## TiB (titanium monoboride) (Pnma, no. 62), F-for-B substitution (F_B), substituted fraction x = 1/16
DFT-r2SCAN results
mean density of states in a window of roughly ±0.4 eV centred on EF: 0.489 states/eV per atom

## Hf4AuS8 (I-4m2)
DFT-HSE06 results
mean density of states in a window of roughly ±0.4 eV centred on EF: 0.276 states/eV per atom

## LuPtAl (Pnma, no. 62), neutral C interstitial (C_i), simulation box of 24 atoms
r2SCAN+SOC results
mean density of states in a window of roughly ±0.4 eV centred on EF: 0.421 states/eV per atom

## Fe (iron) (Fm-3m, no. 225), substitutional Li (Li_Fe), substituted fraction x = 1/27
DFT-r2SCAN results
mean density of states in a window of roughly ±0.4 eV centred on EF: 0.721 states/eV per atom
spin polarisation of the electronic states near the Fermi level: -69.28 %
maximum site-projected spin moment: 2.780 μ_B